Computed values

BaPbS₂ (space group Pm) / GGA-PBEsol / hole effective mass (harmonic mean over directions): 0.401 m_e / polycrystalline shear modulus in the Voigt-Reuss-Hill approximation: 16.37 GPa / Young's modulus (Voigt–Reuss–Hill average): 42.97 GPa / Hill-averaged Poisson ratio: 0.312 / longitudinal wave speed cL in a polycrystal: 3.230 km/s
In₃Al₂GaN₆ (space group C2/m) / TASK / hole effective mass (harmonic mean over directions): 0.568 m_e
Zn₆Se₂TeS₃ (space group P1) / GGA-PBEsol / hole effective mass (harmonic mean over directions): 0.295 m_e / polycrystalline shear modulus in the Voigt-Reuss-Hill approximation: 30.46 GPa / Young's modulus (Voigt–Reuss–Hill average): 79.47 GPa / ω_max(Γ) of the simulation cell: 316.1 cm-1 / energy of mixing ΔE_mix (reference states: Zn₃SeTe₂ and Zn₃SeS₂, both in space group Cc): 18.71 meV/atom / Hill-averaged Poisson ratio: 0.305
Na₂Li₂SnO₄ (space group C2/m) / TM (remark: doubtful: the cell isn't fully relaxed) / hole effective mass (harmonic mean over directions): 1.580 m_e